Calculated properties

Within DFT (PBEsol), an isolated [100] wire in vacuum, 1 nm in diameter, of Ni (Fm-3m) (26 atoms per unit cell) is found to have an average bond length change upon relaxation from the ideal cut of -1.5 % and a largest center-to-center distance between atoms across the nanowire of 9.0 Å. Cadmium on the gallium site adjacent to magnesium on the gallium site (Cd_{Ga}–Mg_{Ga}) in GaN (most favourable atomic arrangement for each defect charge) was studied in DFT (r2SCAN) (remark: not checked against measurements), where its P_min (q = 0), lowest principal value of the elastic dipole tensor P_ij (P > 0 for expansion) equals 10.3 eV, its second-largest principal component of the elastic dipole tensor for charge state 0 (positive if the defect expands the lattice) equals 12.7 eV and its P_1 in the 0 charge state (elastic dipole principal values ordered P_1 ≥ P_2 ≥ P_3, positive for dilatation of the crystal) equals 17.5 eV. the gas-phase formation of InBrCl2 and BBr2Cl from InCl3 and BBr3 via ligand exchange was studied in ωB97M-V//ωB97X-D3(BJ) (remark: not checked against measurements), where its enthalpy of reaction at 298 K equals -30.4 kJ mol⁻¹, its Gibbs free energy of reaction at 100 °C and 1 bar equals -36.5 kJ mol⁻¹, its Gibbs free energy of reaction at 200 °C and 1 bar equals -38.0 kJ mol⁻¹, its Gibbs free energy of reaction at 300 °C and 1 bar equals -39.6 kJ mol⁻¹ and its Gibbs free energy of reaction at 400 °C and 1 bar equals -41.1 kJ mol⁻¹. Ga2O3 (R-3c) (corundum-type structure, in tension along [0001], other stresses relaxed) was studied in DFT (r2SCAN), where its dilatation at 1% applied strain in tension equals 0.6 %, its dilatation at 2.5% applied strain in tension equals 1.4 %, its dilatation at 5% applied strain in tension equals 2.8 %, its dilatation at 7.5% applied strain in tension equals 4.3 % and its dilatation at 10% applied strain in tension equals 5.8 %. The reaction Ag* + pyridine(g) → Ag(py)* (py = pyridine) at a top Ag atom (originally bonded to 4 Cl) on AgCl(100) surface (surface unit cell of 1.81 nm²) was studied in RPBE//r2SCAN+rVV10 (remark: not checked against measurements; the whole slab distorted, so it may not be the real surface), where its reaction energy of the ligand's uptake equals 0.02 eV. a free-standing (011) film of 8 cation layers cut from polar orthorhombic (Pca21) HfO2 (polar axis c, with 1 × (3 O replaced by 2 N) on each face per 37 Å² cell) was studied in PBEsol on r2SCAN+rVV10 geometries (remark: not checked against measurements; includes the effect of the field from its faces' net charge; the bare film is only metastable), where its E_sub per 2 N replacing 3 O (bare film reference, NH3 source, H2O by-product, negative if favorable) equals 3.666 eV. Within LAK on r2SCAN geometries, a Ga atom (bonded to 4 O; 2.91 Å from the defect) at interstitial H (charge -1; as a hydroxyl; nearest metals Ga at 2.3 Å, Zn at 2.5 Å, Ga at 2.7 Å, Zn at 2.8 Å and Ga at 2.9 Å) in Ga-Zn-O in the amorphous phase (Ga:Zn at. ratio 2:1) (remark: such values missed their lab check; a learned potential made the glass; metals trap two of the electrons) is found to have a ⁷¹Ga QCC (C_Q) of -10.5 MHz. Within r2SCAN ΔSCF on HSE06+D3(BJ) geometries, an O atom (bonded to 3 Hf at 2.15 to 2.31 Å; 0.0 Å from the defect's centre; 2.0 Å into the amorphous HfO2 from the interface) at an O dangling bond (backed by three Hf) (charge -1; 2.0 Å into the amorphous HfO2 from the interface) in a stack of amorphous HfO2 film on a monolayer of MoS2 (remark: atoms' shifts narrowly missed their lab check; one small model of the interface) is found to have an O 1s CLS vs. mean BE inside defect-free a-HfO2 of -0.67 eV. Within hybrid DFT (HSE06), chlorine on the oxygen site adjacent to yttrium on the zirconium site (Cl_{O}–Y_{Zr}) in monoclinic ZrO2 (P2_1/c) (charge -1, spin 1/2, on the O site with 3 Zr at a mean 2.09 Å, about C1 symmetry, nucleus: Cl with 2 Zr at 2.44 to 2.46 Å, 3 O at 2.62 to 2.75 Å and 1 Y at 2.67 Å, part of the defect, 2.46 Å from the atom with the most spin) (remark: the isotropic part lacks core polarization; in a test radical the isotropic part was over 25% off the all-electron value) is found to have a ³⁵Cl isotropic hyperfine coupling constant of -2.68 MHz and a b(³⁵Cl) (with A∥ = a + 2b) of -0.38 MHz. the gas-phase ion-pair formation e⁻ + V(NtBu)I3 → VI3⁻ + NtBu⁺ (rearranged) + e⁻ was studied in PBE0-D3(BJ)//ωB97X-D3(BJ) (remark: not checked against measurements; the double hybrid and the other functionals disagree), where its thermochemical threshold at 0 K equals 6.37 eV. The band of the O-H stretch of weakly hydrogen-bonded OH bonded to Si (the lower in wavenumber of 2 such; one mode per cell) at the reacting site before the step O-H* + GaMe3 → O-GaMe2* + CH4 on α-cristobalite SiO2(101) with 4.9 single silanols per nm² (1.6 nm² cell) was studied in r2SCAN+rVV10 (remark: such values missed their lab check in r2SCAN+rVV10), where its wave number (harmonic) equals 3697 cm^-1 and its harmonic band position after H → D exchange equals 2693 cm^-1. A recoil event initiated on the carbon sublattice of SiC (P6_3mc) (4H polytype, single trajectory of a 97.2 eV PKA on one of the inequivalent sites, coordinated by 4 Si, 192-atom supercell at 0 K, recoil direction about 3° from [000-1] and 3° from the direction to a bonded neighbor, impact parameter 0.1 Å with the Si atom 1.9 Å ahead) was studied in DFT (r2SCAN) (remark: not checked against measurements; run without spin, though a magnetic state lies lower), where its excess energy of the relaxed damaged cell over the undamaged cell equals 17.92 eV. Bismuth on the sulfur site (Bi_{S}) in zinc blende ZnS (using elemental reference phases for the atomic chemical potentials) was studied in rev-vdW-DF2 with HSE06 band edges (remark: not checked against measurements), where its formation energy ΔE_f with the Fermi level at the center of the bandgap equals 4.07 eV and its ground-state defect charge for E_F − E_V = E_g/2 equals 0.00 e. Within r2SCAN+rVV10, a 4-layer stack of GaSe in AbbA CaaC AccA CaaC stacking (sites lettered from the bottom, anions in capitals) (remark: not checked against measurements) is found to have an E_b per interface of 15.03 meV/Å^2, an electrostatic potential jump from the vacuum below to the vacuum above of 16.5 mV and an out-of-plane polarization P_2D (positive upward) of 0.146 pC/m. a free-standing (101) film of 6 cation layers cut from anatase (I41/amd) TiO2 (2×1 cell, bare, doped with 2 Al for Ti and 1 O vacancy per 39 Å² cell, dopants in the outermost cation layer) was studied in LDA on r2SCAN+rVV10 geometries (remark: not checked against measurements), where its solution energy (taking up corundum and giving off rutile TiO2) equals 0.839 eV per Al and its vacuum-level offset of the doped film minus that of the undoped film (dopant-side face relative to the opposite face) equals -0.49 eV. Within ωB97M-V/C-PCM//B3LYP-D4, the oxidative attack of aqueous H2O2, together with HF, on the Si–Ge bond of the SiGe model cluster SiH(GeH3)2-GeH3 (3 more explicit waters, c(etchant) = 1 mol/L, etchant preassembled, oxidation in multiple steps) (remark: this method missed its lab check) is found to have a Gibbs free energy of the reactant complex relative to the separated reactants at 25 °C of 42.9 kJ mol⁻¹, a ΔG‡(TS1) relative to separated reactants (Si–O formation + 2 H transfers, 25 °C) of 144.7 kJ mol⁻¹, a G_rel of the intermediate (adduct, 25 °C, separated reactants as reference) of 145.1 kJ mol⁻¹, a ΔG(TS2) vs. separated reactants, Ge–O bond forming, Si–Ge and O–O bonds breaking, 2 H transfers, T = 25 °C of 149.9 kJ mol⁻¹ and a G(product complex) − G(separated reactants) at 25 °C of -378.9 kJ mol⁻¹. Within RPBE on r2SCAN+rVV10 geometries, one Ta atom on free-standing monolayer 1H-MoS2 with one S vacancy in the upper face, at 2% biaxial tension (remark: the same calculation in r2SCAN+rVV10 missed its lab check) is found to have an E_bind at the most favourable binding site, free-atom reference, positive when bound of 5.50 eV, a penetration transition-state energy vs. free atom of -2.50 eV, a ΔE at the most stable site, relative to an adatom on the defect-free sheet of -2.93 eV and an energy relative to an adatom on the pristine sheet at the transition state for passing through of 0.07 eV. Within HSE06 ΔSCF on r2SCAN geometries, Hf on La's site next to Sr on La's site in hexagonal La2O3 (P-3m1) (charge -2, on the O site with 4 La at 2.37 to 2.45 Å, atom: Hf with 6 O at 2.08 to 2.18 Å, part of the defect) (remark: such values missed their lab check, which had only other elements; the frozen core may make Hf's shifts 10 to 20% too large) is found to have a Hf 4f core-level binding energy shift relative to substitutional Hf on the La site in charge state +1 of -0.68 eV. Within DD-r2SCAN, copper on the zinc site adjacent to the zinc vacancy (Cu_{Zn}–V_{Zn}) in ZnO (N↑ − N↓ equivalent to 3 μB at q = 0 and 2 μB at q = -1) is found to have a mass-weighted displacement ΔQ between charge states 0 and -1 of 2.72 amu^½ Å and a maximum displacement of any atom between the q = 0 and q = -1 geometries of 0.17 Å. The magnesium interstitial (Mg_{i}) in Ta4N5 (I4/m) was studied in optB86b-vdW on r2SCAN geometries (remark: not checked against measurements), where its solution energy of Mg relative to bulk Mg equals -0.51 eV. the reaction SiH4* → SiH3* + H* on Ni-terminated δ-Ni2Si(100) (axes b < a < c) precovered with 5.7 CO per nm² (1.05 nm² surface supercell) was studied in harmonic transition-state theory on RPBE//rev-vdW-DF2 (remark: the layer rearranges into a higher form than its reference, and a lower one may exist; it may split as it lands; no saddle was found on the path), where its log10 of the rate constant of the forward reaction in s⁻¹ at 200 °C equals 11.8, its log10 of the rate constant of the forward reaction in s⁻¹ at 300 °C equals 12.1 and its log10 of the rate constant of the forward reaction in s⁻¹ at 400 °C equals 12.3. Within ωB97M-V/C-PCM//B3LYP-D4, SiH2(GeH3)-H + H2O2 + HF in water, oxidation at the Si-H bond (cluster model of SiGe) (3 more explicit waters, c(etchant) = 1 mol/L, etchant preassembled, oxidation in multiple steps) (remark: this method missed its lab check) is found to have an effective activation Gibbs energy at 25 °C (maximum rise above the lowest preceding minimum, reactants included) of 142.9 kJ mol⁻¹ and a common logarithm of the transition-state theory (TST) rate per bond per second with 1 molar pre-associated etchant at 25 °C of -12.2. Within HSE06 on r2SCAN geometries, an In atom (neighbours O at 2.07, 2.10, 2.12, 2.13 and 2.14 Å; nearest metal Ga at 3.30 Å; 3.12 Å from the defect) at an O vacancy with one H 2.2 Å away (charge 0; as H on metal; the missing O was bonded to 3 Ga; the metals nearest to the vacant site are Ga at 1.6 Å, Ga at 1.7 Å, Ga at 2.4 Å, Ga at 3.7 Å and Ga at 3.7 Å) in a-In–Ga–Zn–O with cation ratio In:Ga:Zn = 1:4:1 (remark: a learned potential made the glass; this form is never the stable one in HSE06) is found to have an integrated s spin density within the atom's PAW sphere of -0.001 electrons, a l = 1 projected spin population in the atom's PAW augmentation sphere of 0.000 electrons and a d contribution to the atomic spin moment inside the PAW sphere of 0.001 electrons. Mg on In's site next to Sn on In's site in bixbyite In2O3 (Ia-3) (charge +1, spin 1/2, on the In site with 6 O at a mean 2.18 Å and the In site with 6 O at a mean 2.19 Å, about C1 symmetry, nucleus: In with 5 O at 2.09 to 2.19 Å, 2.6 Å from the atom with the most spin) was studied in hybrid DFT (HSE06), where its ¹¹⁵In nuclear quadrupole coupling constant equals -123 MHz, its η_Q equals 0.48, its Voronoi spin population of the atom equals -0.004 electrons, its PAW-sphere s spin population of the atom equals -0.007 electrons, its local p-channel spin population (PAW-sphere projection) equals -0.006 electrons and its integrated d spin density inside the atomic PAW sphere equals 0.006 electrons. Within ωB97M-V/SMD//B3LYP-D4, the second transition state in the aqueous cleavage of the Si-N bond of SiF3-N(CH3)2 (a cluster model of SiCN) by H3PO4 (3 further explicit waters, etchant at 1 mol/L, associative path; at this point: Si-O forms) is found to have a Wiberg bond index (WBI) for the Si-N bond to the departing group of 0.45, an IAO charge on the central Si atom of 2.00 e, an IAO partial charge of the leaving nitrogen atom of -0.48 e and a Wiberg index of the developing Si···O bond of 0.06. Within r2SCAN with HSE06 band edges, Ir on Al's site in Ga3AlP4 (P-43m) (an ordered alloy, in the growth that favours it most, with chemical potentials relative to the elements of -1.21 eV for Ir and -0.86 eV for Al) (remark: not checked against measurements) is found to have a defect formation energy of the +2 charge state for E_F at the valence band edge of 1.53 eV, a defect formation energy of the -1 charge state for E_F at the valence band edge of 4.05 eV, a defect formation energy of the -2 charge state for E_F at the valence band edge of 6.13 eV, a defect formation energy of the -3 charge state for E_F at the valence band edge of 8.52 eV and a formation energy ΔE_f with the Fermi level at the center of the bandgap of 2.90 eV. Within DFT (r2SCAN), a Ga atom (bonded to 4 O; 3.88 Å from the defect) at an O vacancy (charge 0; the missing O was bonded to 3 Ga; nearest metals Ga at 1.6 Å, Ga at 1.7 Å, Ga at 2.4 Å, Zn at 3.0 Å and Zn at 3.4 Å) in amorphous Ga-Zn oxide (Ga:Zn = 1:1) (remark: not checked against measurements; a learned potential made the glass; with the core hole its sign may differ) is found to have an initial-state Ga 1s binding energy relative to the average for gallium in the defect-free film of 0.36 eV and an initial-state Ga 1s core-level binding energy shift relative to the same atom in the defect-free structure of 0.20 eV. In-La co-doped h-BN-like AlN (12.5% In, 12.5% La of cation sites), constrained to be planar (no applied stress, one SQS realization with cell contents Al36In6La6N48) was studied in DFT (LDA) (remark: not checked against measurements), where its a-axis length equals 3.430 Å and its c equals 4.494 Å. Within TASK on r2SCAN geometries, In2O3 (Ia-3) with Nb on 1.56% of the In sites (4.8×10²⁰ cm⁻³) (periodic array of neutral dopants, site beside 6 O, at the undoped r2SCAN lattice, site symmetry 2, no spin-orbit coupling) (remark: the same calculation in HSE06 missed its lab check) is found to have a calculated E_g(charged) − E_g(neutral) for the undoped host with as many extra electrons in jellium of -0.051 eV, a blue shift of the absorption edge of the undoped host at the same electron concentration in jellium of 1.086 eV, an electron optical mass in the jellium-doped pure host at equal carrier density of 0.395 m_0 and an unscreened plasma frequency of the undoped host with the same number of electrons in a jellium background of 1.83 eV. the reaction CH3CH2OH* → CH3CHOH* + H* on Mo(110) precovered with 10.7 CO per nm² (1.12 nm² cell) was studied in optB88-vdW//rev-vdW-DF2 (remark: the same calculation in rev-vdW-DF2 missed its lab check on clean surfaces' barriers; includes a transfer of charge that depends on the cell, and is probably overstated), where its reverse activation energy relative to the separately adsorbed products equals 1.25 eV. An ordered monolayer of the alcohol C18H38O (R-OH → RO* + ½ H2, R = octadecyl) on bare Ta(110) (3.72 molecules per nm², 2 per cell) was studied in optB88-vdW on rev-vdW-DF2 geometries (remark: not checked against measurements; noisy by about 0.05 eV), where its work function of the bare surface equals 4.99 eV. Within r2SCAN+rVV10, the etch step (*N)2(*NH)SiF + H2O(g) → (*N)(*NH)SiF(OH) + *NH (H2O breaking the Si-N back bond (to *N)) on F/NH-terminated a-Si3N4 (4.3 F/nm², 4.3 NH/nm²) (site: Si, initial bonds: F 1.59 Å, N 1.69 Å, N 1.80 Å, N 1.84 Å, bond broken: 1.84 Å, cell area: 1.16 nm²) (remark: one patch of a glass that a learned potential made; one site of one small amorphous model; the surface is metastable, as it has a lower form) is found to have a Si-O distance at the transition state (a bond that the reaction forms) of 1.99 Å, a N-H distance at the transition state (a bond that the reaction forms) of 2.27 Å, a scissile O–H bond length in the transition structure of 0.98 Å and a scissile Si–N bond length in the transition structure of 2.10 Å.